{"formula": "amorphous oxide with a metal composition of In:Ga:Zn = 1:3:2", "case": "Ga atom (bonded to 4 O; 3.81 Å from the defect) at an O vacancy holding one H (charge -1; as H on metal; the missing O was bonded to 2 Ga and 1 Zn; nearest metals Ga at 1.6 Å, Zn at 1.7 Å, Ga at 1.9 Å, Ga at 2.9 Å and Zn at 3.4 Å)", "xc": "LAK on r2SCAN geometries", "remark": "such values missed their lab check; a learned potential made the glass; it may ionize in a larger cell; metals trap two of the electrons, and in HSE06 such forms are almost never as stable as charge +1", "⁷¹Ga NMR quadrupolar coupling parameter C_Q [MHz]": -17.3}
{"formula": "amorphous InGaZnO4", "case": "O vacancy holding one H (charge 0; as H on metal; the missing O was bonded to 1 In, 1 Ga and 2 Zn; nearest metals Zn at 2.0 Å, Zn at 2.0 Å, Ga at 2.5 Å, In at 2.6 Å and Ga at 3.3 Å)", "xc": "r2SCAN", "remark": "not checked against measurements; a learned potential made the glass; this form is never the stable one in HSE06", "standard deviation of the complete electron paramagnetic resonance line shape from hyperfine coupling to indium, gallium and hydrogen nuclei [mT]": 327.5, "rms EPR linewidth ΔB_rms (whole pattern, In, Ga and H hyperfine structure, top-contributing nucleus left out) [mT]": 19.5, "spin-density participation ratio normalised to a cell of about 170 atoms": 0.049}
{"formula": "fourth intermediate in the aqueous cleavage of the Si-O bond of SiF3-OSi(NH2)3 (a cluster model of silicon oxynitride) by H3PO4", "case": "3 further explicit waters, etchant at 1 mol/L, associative path; at this point: adduct", "xc": "ωB97M-V/SMD//B3LYP-D4", "WBI of the Si–O bond to the leaving group": 0.34, "IAO charge on the central Si atom [e]": 1.95, "leaving O atom charge (IAO) [e]": -0.85}
{"formula": "TaCl5 on CH3CH(CH2)CH3-covered, Al-terminated Al3Ta(110) (CH3CH(CH2)CH3 coverage 3.6 nm⁻²)", "case": "1.4 nm² cell", "xc": "r2SCAN+rVV10//rev-vdW-DF2", "remark": "the same calculation in rev-vdW-DF2 missed its lab check on clean surfaces; the layer rearranges into a higher form than its reference, and a lower one may exist", "adsorption energy (negative values indicate binding) [eV]": -0.64, "ΔΔE_ads vs. clean surface (positive = weaker binding) [eV]": 1.93}
{"formula": "amorphous oxide with a metal composition of In:Ga:Zn = 4:1:1", "case": "O atom (bonded to 3 In at 2.00 to 2.09 Å), defect-free, quenched sample 6", "xc": "HSE06 on r2SCAN geometries", "remark": "such values missed their lab check; a learned potential made the glass", "¹⁷O QCC (C_Q) [MHz]": 4.45}
{"formula": "dissociation of adsorbed CH3 into adsorbed CH2 and H on the C-covered, Al-terminated Al3Ti(110) surface (12.1 C nm⁻²)", "case": "1.4 nm² cell", "xc": "harmonic transition-state theory on r2SCAN+rVV10//rev-vdW-DF2", "remark": "the same calculation in rev-vdW-DF2 missed its lab check on clean surfaces' barriers; the surface itself rearranges; the layer rearranges into a lower form than its reference; the layer has a lower arrangement that the search missed; counts from the reactant's rearranged layer; the search may have missed a lower arrangement of the layer; may include a further rebuilding of the surface", "log10 of the forward rate constant in s⁻¹ at 200 °C": 1.7, "log10 of the forward rate constant in s⁻¹ at 300 °C": 3.6, "log10 of the forward rate constant in s⁻¹ at 400 °C": 4.9}
{"formula": "gallium dangling bond back-bonded to three arsenic atoms near the interface of Al2O3 with the (110) surface of In0.5Ga0.5As", "case": "1.2 Å into the In0.5Ga0.5As from interface 1, the upper (110) face of In0.5Ga0.5As against Al2O3, total charge +1, reaction: Ga-H + H on an anion → bare Ga + H2", "xc": "HSE06", "remark": "one path at one site in one model; an end point may not be fully relaxed; the products have a lower arrangement; not checked against measurements", "reverse barrier [eV]": 0.21, "total-energy change from initial to final state [eV]": 1.07}
{"formula": "N on O's site near the interface of Al2O3 on Al0.25Ga0.75N(0001)", "case": "1.0 Å into the amorphous Al2O3 from interface 1, the Ga face, (0001), of Al0.25Ga0.75N against Al2O3, at a site bonded to 2 Al + 1 Ga, Fermi level at the VBM of Al0.25Ga0.75N, against N2 molecules and O2 molecules", "xc": "r2SCAN", "remark": "one site in one model; not checked against measurements", "formation energy, charge state 0 [eV]": 4.67, "formation energy, charge state -1 [eV]": 6.54}
{"formula": "amorphous oxide with a metal composition of In:Ga:Zn = 3:2:1", "case": "In atom (with a share of the trapped electrons; neighbours O at 2.16, 2.16, 2.20 and 2.29 Å; nearest metal Ga at 2.91 Å; 1.46 Å from the defect) at an O vacancy (charge 0; the missing O was bonded to 2 In and 1 Ga; nearest metals In at 1.5 Å, In at 1.8 Å, Ga at 2.2 Å, In at 3.6 Å and Ga at 3.7 Å)", "xc": "r2SCAN", "remark": "such values missed their lab check, which had only other elements; a learned potential made the glass; the structure isn't a minimum in HSE06", "C_Q(¹¹⁵In) [MHz]": 178, "quadrupole asymmetry parameter η": 0.47}
{"formula": "cubic In2O3", "case": "O_i-Ga_In associate, charge +1, spin 1/2, on the In site with 6 O at a mean 2.19 Å, about C1 symmetry, nucleus: In with 5 O at 2.07 to 2.20 Å, 2.96 Å from the atom with the most spin", "xc": "DD-PBE0 on HSE06 geometries", "remark": "the isotropic part lacks core polarization", "isotropic part of the ¹¹⁵In hyperfine interaction [MHz]": -9.03, "¹¹⁵In dipolar hyperfine coupling T (A∥ = A_iso + 2T) [MHz]": 2.70}
{"formula": "adsorbate-free wurtzite-structure ZnO(10-10)", "case": "ordered monolayer of the carboxylic acid C12H24O3 (R-COOH → RCOO* + H*, R = 11-hydroxyundecyl, H* on a surface anion), 3.98 molecules per nm², 2 per cell", "xc": "optB88-vdW on rev-vdW-DF2 geometries", "remark": "this kind of calculation missed its lab check; such changes were mostly too negative", "work function change upon coating (vacuum level shift, no band bending) [eV]": -1.25}
{"formula": "Si0.5Ge0.5(100)-(2×1), with one H on each dimer atom", "case": "etch step (*Si)GeH3 + H(g) → *Si• + GeH4(g) (H• breaking the last Ge-Si back bond, from the Ge side; once the site has reacted with 2 H2), at a site with one Ge that starts bonded to H at 1.53, H at 1.53, H at 1.54 and Si at 2.40 Å, whose 2.40 Å bond breaks, 1.22 nm² cell", "xc": "HSE06-D3(BJ)//r2SCAN+rVV10 with a ωB97M-V cluster correction", "remark": "not checked against measurements; one random arrangement of the alloy", "energy of adsorption before reaction (negative = favourable) [eV]": 0.04}
{"formula": "α-AlF3(01-12) at its sixfold-coordinated site", "case": "reaction Al* + pyridine(g) → Al(py)* (py = pyridine) at a top Al atom (originally bonded to 6 F), 1.92 nm² cell", "xc": "HSE06-D3(BJ)//r2SCAN+rVV10", "remark": "not checked against measurements; a state may be metastable", "reaction energy ΔE for taking up the ligand [eV]": -1.83}
{"formula": "InMe3 adsorbed on α-quartz SiO2(10-10) with 7.6 vicinal silanols per nm²", "case": "coverage 0.76 per nm², intact", "xc": "r2SCAN+rVV10", "E_def(surface) [eV]": 0.27, "energy cost of distorting the adsorbate from its free geometry to its adsorbed geometry [eV]": 0.06, "interaction energy of the strained adsorbate and surface in the distortion/interaction analysis [eV]": -1.13, "change in nonlocal dispersion energy on adsorption [eV]": -0.31}
{"formula": "gaseous dichlorodioxotungsten (WO2Cl2)", "case": "Cl atom (bonded to W; one of 2 alike), isolated molecule", "xc": "all-electron r2SCAN ΔSCF on r2SCAN+rVV10 geometries", "remark": "its lab check passed, but lacked some of these elements", "ΔBE(Cl 2p3/2) vs. Cl bonded to H in HCl(g) [eV]": -0.49}
{"formula": "Hf at the Cu/TiN coincidence phase boundary with (111) planes facing each other and Ti-terminated TiN", "case": "substituting for Cu 1.1 Å from the interface plane, one solute atom per 0.66 nm², matched at 4:3 surface cells, rotated by 30°, TiN strained by -2.4% and -2.4%", "xc": "r2SCAN", "remark": "not checked against measurements; an idealized interface, with no sites tried inside the TiN", "segregation energy relative to a substitutional site in bulk Cu (negative = favorable segregation) [eV]": 0.28}
{"formula": "monoclinic ZrO2", "sg": "P2_1/c", "case": "N_O-F_O associate, charge -1, spin 1/2, on the O site with 4 Zr at a mean 2.21 Å and the O site with 3 Zr at a mean 2.09 Å, about C1 symmetry, nucleus: Zr with 7 O at 2.06 to 2.30 Å, 5.7 Å from the atom with the most spin", "xc": "PBEsol on HSE06 geometries", "remark": "hardly checked against measurements for such a metal; the orbital term is left out, and may be large; the isotropic part lacks core polarization", "⁹¹Zr dipolar hyperfine term T (A∥ = a_iso + 2T) [MHz]": 0.70}
{"formula": "diamond cubic Si", "sg": "Fd-3m", "case": "S on Si's site next to interstitial Ni, charge +1, spin 1/2, about C1 symmetry, nucleus: Ni with 1 S at 2.22 Å and 5 Si at 2.28 to 2.57 Å, part of the defect and with the most spin", "xc": "r2SCAN on HSE06 geometries", "remark": "not checked against measurements", "C_Q(⁶¹Ni) [MHz]": -7.01}
{"formula": "interstitial Mo in amorphous Sc2O3", "case": "charge +3, Fermi level at mid-gap, mean over cells' lowest sites", "xc": "r2SCAN+rVV10 on r2SCAN geometries", "remark": "not checked against measurements; a learned potential made the glass", "solution energy referenced to bulk Mo [eV]": -0.62, "solution energy relative to a free molybdenum atom [eV]": -6.61}
{"formula": "aqueous scission of the germanium–silicon bond in Ge(SiH3)2(OH)-SiH3 (a molecular model for SiGe) by HF in the presence of H3O⁺", "case": "3 further explicit waters, etchant at 1 mol/L, its parts already together, direct path with no adduct", "xc": "ωB97M-V/C-PCM//B3LYP-D4", "remark": "this method missed its lab check", "Gibbs free energy of the reactant complex relative to the separated reactants at 25 °C [kJ/mol]": 14.1, "relative Gibbs energy of the TS at 25 °C (Ge-F formation, Ge-Si cleavage and 2 H transfers, separated reactants = 0) [kJ/mol]": 171.1, "product-complex free energy at 25 °C, referenced to the free reactants [kJ/mol]": -12.5}
{"formula": "2H-AlN", "case": "V_N-S_N associate, charge -1, spin 1/2, about C1 symmetry, nucleus: N with 4 Al at 1.84 to 1.93 Å, 4.37 Å from the atom with the most spin", "xc": "PBEsol on HSE06 geometries", "isotropic part of the nitrogen-14 hyperfine tensor [MHz]": 16.2, "¹⁴N anisotropic hyperfine constant b (A∥ = a + 2b) [MHz]": 1.44, "¹⁴N NQCC [MHz]": -0.41, "integrated spin magnetization in the atom's Voronoi volume [electrons]": 0.036}
{"formula": "homogeneous gas-phase protolytic reaction between Ga(C2H5)3 and HBr producing Ga(C2H5)2Br and C2H6", "xc": "PBE0-D3(BJ)//ωB97X-D3(BJ)", "molar reaction enthalpy Δ_rH at T = 298 K [kJ/mol]": -172.4}
{"formula": "P on Si's site near the interface of HfO2/SiO2 on Si(001)", "case": "7.2 Å into the Si from interface 1, the upper (001) face of Si against SiO2", "xc": "r2SCAN", "remark": "one site in one model; shallow levels aren't counted", "charge state stable for all Fermi levels in the Si band gap [e]": 1}
{"formula": "the reaction Co(acac)2* → Co(acac)* + acac* on Co/Si-terminated CoSi2(110)", "case": "acac: acetylacetonate", "xc": "optB88-vdW//rev-vdW-DF2", "remark": "the same calculation in rev-vdW-DF2 missed its lab check", "activation barrier relative to the adsorbed reactant [eV]": 0.90, "transition-state energy relative to the gas-phase reactant [eV]": -2.23}